Computed values

rVV10 predicts that Cu2Sb2Se5 (C2/m) has a volume per atom of 25.9 Å^3/atom.
DFT (PBEsol) gives a substitutional W impurity at the Bi site (WBi) in YCd2BiO6 (R3) (1 in 4) a substitution energy of -4.65 eV.
DFT (PBEsol) gives RhPt2Cu4Ni (I4/mmm) a N(E) within ~0.4 eV of E_F of 1.383 states/eV per atom, an ω_max(Γ) of the simulation cell of 270.9 cm^-1 and a formation energy referenced to the I4/mmm phases of RhPt2Cu5 and RhPt2Ni5 of 43.73 meV/atom.
MS-B86bl gives a (10-10) slab of GaSiO3 (P-31m) (8.1 Å film) a conduction band minimum below the vacuum level of 3.83 eV.
DFT (PBEsol) gives Pt7SnSb2 (I4/mmm) a K_0 of 194 GPa.
r2SCAN meta-GGA gives a neutral Se antisite on the Pb site (SePb) in Li2PbGeS3Se (Cm) (32-atom cell) an average outward displacement of the defect's nearest neighbors of 0.041 Å and a maximum host-atom displacement of 0.301 Å.
DFT (PBEsol) gives a (100) slab of Cd2SnSiP4 (I-4) (8.6 Å film) an ionisation energy of 5.06 eV.
DFT (PBEsol) predicts that a (101) slab of ThCr2Si2-type BaRh2As2 (7.7 Å film) has a γ_surf of 0.91 J m-2.